A surface Ru atom (bonded to 2 H and 9 Ru, and to Si of the adsorbate; 1.0 Å below the adsorbate-free surface's top heavy atom) beside reacted SiH3Cl (split into ClHSi (on O and Ru) and 2 × H (on Ru)) on Ru(0001)-(2×2) with 0.25 ML of O in hcp sites (0.99 nm⁻² coverage) was studied in r2SCAN+rVV10 (remark: other products may be lower), where its shortest Ru–H bond length equals 1.79 Å, its largest bonded Ru–H distance equals 1.80 Å, its smallest bond length d(Ru–Ru) equals 2.66 Å, its longest Ru–Ru bond equals 2.77 Å and its d(Ru–Si_ads) equals 2.38 Å.